DFT results

- magnesium hafnium nitride (MgHf₃N₄) (space group Pm3̄m): DFT (PBEsol) magnetic moment 0.00 Bohr magnetons per atom
- orthorhombic MnCu₂GeS₄: r2SCAN meta-GGA magnetic moment 0.00 Bohr magnetons per atom
- Na4Ni5O10 (space group P-1): r2SCAN+U (remark: the magnetic order is undecided) magnetic moment 0.00 Bohr magnetons per atom
- YPtIn4 (space group Cmcm): r2SCAN meta-GGA magnetic moment 0.00 Bohr magnetons per atom
- Th₄CN₃ (space group I4/mmm): r2SCAN meta-GGA magnetic moment 0.00 Bohr magnetons per atom
- Ba-Rh-Sn compound BaRhSn₄ (space group Pmma): r2SCAN meta-GGA magnetic moment 0.00 Bohr magnetons per atom
- copper gallium tin sulfide (CuGaSnS₄) (space group I4̄): r2SCAN meta-GGA magnetic moment 0.00 Bohr magnetons per atom
- Dy-Sc compound Dy₂Sc (space group P6₃/mmc): optB86b-vdW (remark: 4f moments left out) magnetic moment 0.00 Bohr magnetons per atom